crystal & system & method & remark & energy of the crystal that it was cut from relative to the bulk monoclinic (P21/c) phase [meV per cation] \\
\hline
free-standing Hf$_{0.5}$Zr$_{0.5}$O$_{2}$ slab (parent phase: tetragonal P42/nmc, orientation: (112), cation layers: 8) & indexing cell: 3.6 × 3.6 × 5.2 Å, cation order: alternating Hf/Zr planes, surface cell: 2×1, adsorbates: none & PBEsol on r2SCAN+rVV10 geometries & not checked against measurements & 106.6 \\
a free-standing (001) film of 6 cation layers cut from polar orthorhombic (Pca21) HfO2 & polar axis c, with 2 × (OH⁻ added on the positive face and H⁺ added on the negative face) per 26 Å² cell, faces named by its polarization as cut & r2SCAN on r2SCAN+rVV10 geometries & not checked against measurements & 61.7 \\
free-standing ZrO$_{2}$ slab (parent phase: tetragonal P42/nmc, orientation: (112), cation layers: 8) & hkl in the 3.6 × 3.6 × 5.2 Å cell setting, O → 2 F substitution at a coverage of 3 per 37 Å² on each surface & PBEsol on r2SCAN+rVV10 geometries & not checked against measurements & 78.7 \\